Simulation summary

Zr3MoC4 in R-3m / PET-MAD-S 1.6 (machine-learned potential) / shear modulus (Hill average): 155.2 GPa / Young's modulus (Hill average): 379.7 GPa / elastic constant C11: 432.7 GPa / elastic constant C12: 130.0 GPa / elastic constant C13: 134.4 GPa / elastic constant C33: 396.1 GPa
TiRuNi₂Si₅ in P3m1 / PET-OMat-S (machine-learned potential) / shear modulus (Hill average): 55.77 GPa / Young's modulus (Hill average): 149.2 GPa / elastic constant C11: 217.8 GPa / elastic constant C12: 116.5 GPa / elastic constant C13: 116.5 GPa / elastic constant C33: 242.5 GPa
AgHF₂ in P6₃/mmc / r²SCAN / shear modulus (Hill average): 1.94 GPa / Young's modulus (Hill average): 5.73 GPa / elastic constant C11: 44.88 GPa / elastic constant C12: 42.88 GPa / elastic constant C13: 49.91 GPa
TaCoTe₅ in Cmcm / r2SCAN+rVV10 / shear modulus (Hill average): 21.86 GPa / Young's modulus (Hill average): 55.78 GPa / Poisson's ratio (Hill average): 0.276
NaPb₄Ta₃O₁₂ in Im3̄m / MACE-MPA-0 (machine-learned potential) / shear modulus (Hill average): 64.33 GPa / Young's modulus (Hill average): 166.5 GPa / elastic constant C11: 236.7 GPa / elastic constant C12: 83.91 GPa / elastic constant C44: 57.34 GPa / Poisson's ratio (Hill average): 0.294
NiCo₂Sn₂ in Pmma / MACE-MPA-0 (machine-learned potential) / shear modulus (Hill average): 56.68 GPa / Young's modulus (Hill average): 151.0 GPa / Poisson's ratio (Hill average): 0.333 / longitudinal speed of sound in a polycrystal: 4.972 km/s / transverse speed of sound in a polycrystal: 2.490 km/s / elastic Debye temperature: 336.9 K
CoRhAl in P3m1 / r²SCAN (remark: doubtful) / shear modulus (Hill average): 90.81 GPa / Young's modulus (Hill average): 228.8 GPa / elastic constant C11: 285.6 GPa / elastic constant C12: 104.3 GPa / elastic constant C13: 79.77 GPa / elastic constant C33: 329.2 GPa
W2IrRh3Al2 in Cmmm / PET-OMAD-S (machine-learned potential) / shear modulus (Hill average): 135.1 GPa / Young's modulus (Hill average): 342.6 GPa / highest zone-centre vibration of the computed cell: 403.1 cm⁻¹ / energy relative to the I4mm order: 0.399 meV/atom / Poisson's ratio (Hill average): 0.268 / longitudinal speed of sound in a polycrystal: 5.554 km/s
TaReGe in P6̄2m / PET-OMat-S (machine-learned potential) / shear modulus (Hill average): 75.64 GPa / Young's modulus (Hill average): 204.3 GPa / elastic constant C11: 342.8 GPa / elastic constant C12: 175.2 GPa / elastic constant C13: 202.8 GPa / elastic constant C33: 234.7 GPa
YLu₂Cu₃ in P4/mmm / SevenNet-l3i5 (machine-learned potential) / shear modulus (Hill average): 25.46 GPa / Young's modulus (Hill average): 68.59 GPa / elastic constant C11: 111.5 GPa / elastic constant C12: 56.66 GPa / elastic constant C13: 56.84 GPa / elastic constant C33: 109.7 GPa
HgZn₂Te₃ in Cc / PET-OMat-S (machine-learned potential) / shear modulus (Hill average): 18.51 GPa / Young's modulus (Hill average): 47.92 GPa / Poisson's ratio (Hill average): 0.294 / longitudinal speed of sound in a polycrystal: 3.194 km/s / transverse speed of sound in a polycrystal: 1.725 km/s / elastic Debye temperature: 181.0 K
Cu₂InGaSe₄ in I4̄ / LDA / shear modulus (Hill average): 12.54 GPa / Young's modulus (Hill average): 33.37 GPa / elastic constant C11: 53.93 GPa / elastic constant C12: 43.26 GPa / elastic constant C13: 18.58 GPa
Al2OTe2 in Imm2 / PET-MAD-S 1.6+D3(BJ) (machine-learned potential) (remark: doubtful: it relaxed to a cell whose proportions differ from the given one's by over 8%) / shear modulus (Hill average): 20.20 GPa / Young's modulus (Hill average): 46.68 GPa / Poisson's ratio (Hill average): 0.155 / longitudinal speed of sound in a polycrystal: 3.497 km/s / transverse speed of sound in a polycrystal: 2.233 km/s / elastic Debye temperature: 244.6 K
ThBi in P63/mmc / r2SCAN+SOC / shear modulus (Hill average): 27.53 GPa / Young's modulus (Hill average): 72.82 GPa / energy relative to the CsCl type structure: -42.93 meV/atom / Poisson's ratio (Hill average): 0.323 / longitudinal speed of sound in a polycrystal: 3.177 km/s / transverse speed of sound in a polycrystal: 1.626 km/s
Hf3Sc2In3 in Immm / MACE-MPA-0 (machine-learned potential) / shear modulus (Hill average): 45.01 GPa / Young's modulus (Hill average): 115.9 GPa / Poisson's ratio (Hill average): 0.288 / longitudinal speed of sound in a polycrystal: 4.074 km/s / transverse speed of sound in a polycrystal: 2.224 km/s / elastic Debye temperature: 263.1 K
Cs₃RbK₂As₂ in P3m1 / PET-MAD-S 1.6 (machine-learned potential) / shear modulus (Hill average): 5.78 GPa / Young's modulus (Hill average): 14.95 GPa / elastic constant C11: 19.44 GPa / elastic constant C12: 9.92 GPa / elastic constant C13: 7.14 GPa / elastic constant C33: 21.37 GPa
Cu₄Sn₂SeSTe₄ in Cm / PET-OMAD-S (machine-learned potential) / shear modulus (Hill average): 18.56 GPa / Young's modulus (Hill average): 50.13 GPa / Poisson's ratio (Hill average): 0.351 / longitudinal speed of sound in a polycrystal: 3.669 km/s / transverse speed of sound in a polycrystal: 1.760 km/s / elastic Debye temperature: 199.6 K
LaCaPS in R3̄m / PET-MAD-S 1.6 (machine-learned potential) / shear modulus (Hill average): 15.24 GPa / Young's modulus (Hill average): 41.57 GPa / elastic constant C11: 79.77 GPa / elastic constant C12: 58.34 GPa / elastic constant C13: 33.37 GPa / elastic constant C33: 63.09 GPa
CO2 in P42/mnm / rVV10 / shear modulus (Hill average): 4.58 GPa / Young's modulus (Hill average): 11.92 GPa / elastic constant C11: 11.41 GPa / elastic constant C12: 8.76 GPa / elastic constant C13: 8.86 GPa; vs expt.: CO2 (solid, Pa-3): Young's modulus = 13.12 GPa (80 K)
Y₃Rh₂NiIn₃ in P6̄2m / PET-OMat-S (machine-learned potential) / shear modulus (Hill average): 28.04 GPa / Young's modulus (Hill average): 75.96 GPa / elastic constant C11: 122.3 GPa / elastic constant C12: 71.06 GPa / elastic constant C13: 77.03 GPa / elastic constant C33: 94.89 GPa
SnPb₅SeTe₅ in Cm / PET-OMAD-S (machine-learned potential) / shear modulus (Hill average): 20.33 GPa / Young's modulus (Hill average): 52.44 GPa / Poisson's ratio (Hill average): 0.290 / longitudinal speed of sound in a polycrystal: 2.921 km/s / transverse speed of sound in a polycrystal: 1.589 km/s / elastic Debye temperature: 165.9 K
Ba₃CaO₄ in Cmmm / GGA-PBEsol / shear modulus (Hill average): 40.84 GPa / Young's modulus (Hill average): 105.2 GPa / Poisson's ratio (Hill average): 0.288 / longitudinal speed of sound in a polycrystal: 4.920 km/s / transverse speed of sound in a polycrystal: 2.686 km/s
BiSbO4 in Cmc21 / MACE-MPA-0+D3(BJ) (machine-learned potential) / shear modulus (Hill average): 72.50 GPa / Young's modulus (Hill average): 180.1 GPa / Poisson's ratio (Hill average): 0.242 / longitudinal speed of sound in a polycrystal: 5.116 km/s / transverse speed of sound in a polycrystal: 2.985 km/s / elastic Debye temperature: 414.7 K
Sr₄MgZn₃ in I4/mmm / PET-OMAD-S (machine-learned potential) / shear modulus (Hill average): 18.51 GPa / Young's modulus (Hill average): 44.86 GPa / highest zone-centre vibration of the computed cell: 186.4 cm⁻¹ / energy relative to the P4/mmm order: -3.454 meV/atom / Poisson's ratio (Hill average): 0.212 / longitudinal speed of sound in a polycrystal: 3.550 km/s
Ti₃Cu₅ in P4/mmm / EAM (force field) (remark: doubtful: it relaxed to a cell whose proportions differ from the given one's by over 8%) / shear modulus (Hill average): 31.68 GPa / Young's modulus (Hill average): 86.89 GPa / elastic constant C11: 120.7 GPa / elastic constant C12: 114.1 GPa / elastic constant C13: 105.7 GPa / elastic constant C33: 121.7 GPa
Co₃AgCu₄ in P2/m / EAM (force field) / shear modulus (Hill average): 39.15 GPa / Young's modulus (Hill average): 106.7 GPa / Poisson's ratio (Hill average): 0.362 / longitudinal speed of sound in a polycrystal: 4.483 km/s / transverse speed of sound in a polycrystal: 2.084 km/s / elastic Debye temperature: 301.8 K
C₇H₅As in Pc / PET-OMAD-S+D3(BJ) (machine-learned potential) / shear modulus (Hill average): 3.85 GPa / Young's modulus (Hill average): 10.10 GPa / Poisson's ratio (Hill average): 0.312
TiNiCo₂ in P4/mmm, on the lattice of TiRhCo2 / SevenNet-l3i5 (machine-learned potential) / shear modulus (Hill average): 45.16 GPa / Young's modulus (Hill average): 121.4 GPa / elastic constant C11: 168.4 GPa / elastic constant C12: 114.4 GPa / elastic constant C13: 104.3 GPa / elastic constant C33: 184.2 GPa
Hf₄CuNi₃Ge₈ in I4̄2m / PET-OMat-S (machine-learned potential) / shear modulus (Hill average): 66.53 GPa / Young's modulus (Hill average): 169.9 GPa / elastic constant C11: 223.4 GPa / elastic constant C12: 60.12 GPa / elastic constant C13: 99.93 GPa / elastic constant C33: 175.3 GPa
MoNbAs₃ in C2/m / PET-OMAD-S (machine-learned potential) / shear modulus (Hill average): 52.78 GPa / Young's modulus (Hill average): 135.2 GPa / Poisson's ratio (Hill average): 0.281 / longitudinal speed of sound in a polycrystal: 4.739 km/s / transverse speed of sound in a polycrystal: 2.616 km/s / elastic Debye temperature: 332.3 K
Ti₂V₂SiGe in I4mm / PET-OMat-S (machine-learned potential) / shear modulus (Hill average): 61.13 GPa / Young's modulus (Hill average): 161.7 GPa / elastic constant C11: 184.5 GPa / elastic constant C12: 157.7 GPa / elastic constant C13: 98.64 GPa / elastic constant C33: 296.1 GPa
LiMgPdSn-type TiFeCoAl / r²SCAN / shear modulus (Hill average): 148.5 GPa / Young's modulus (Hill average): 359.4 GPa / elastic constant C11: 405.6 GPa / elastic constant C12: 107.4 GPa / elastic constant C44: 148.1 GPa